formula, space group, case, theory, remark, formation energy E_f [eV]
α-cristobalite GeO2, P41212, "neutral O interstitial, 24-atom cell, O-rich", MS1, doubtful: it includes the strain energy of another functional's geometry, 1.60
Al7Cu, No. 123, "neutral Al vacancy (V_Al) (site 1 of 4), 32-atom supercell, Al-rich conditions", r2SCAN meta-GGA, doubtful, 0.83
La2PdNi3As4, P-4m2, "neutral As-on-Ni antisite (4-fold site), 30-atom cell, from the pure elements", r2SCAN meta-GGA, -, 0.97
ordered Mg0.5Zn0.5SnO2, No. 6, "neutral Zn vacancy (V_Zn), pure-element reservoirs, 32-atom supercell", r2SCAN+rVV10, -, 2.24
Zn2RuY, No. 139, "neutral Zn vacancy (V_Zn), pure-element reservoirs, 32-atom supercell", DFT (PBEsol), -, 0.87
AlPt5, No. 123, "neutral Al vacancy (V_Al), 54-atom supercell, Al-rich conditions", HSE06 hybrid DFT, doubtful: it includes the strain energy of another functional's geometry, 2.87
ordered Hf0.375Ti0.625Si, No. 6, "neutral Ti vacancy (V_Ti) (site 4 of 5), pure-element reservoirs, 32-atom supercell", r2SCAN meta-GGA, -, 3.48
SrCaZn2Si2, P-3m1, "neutral Ca vacancy, 24-atom cell, from the pure elements", r2SCAN meta-GGA, -, 3.56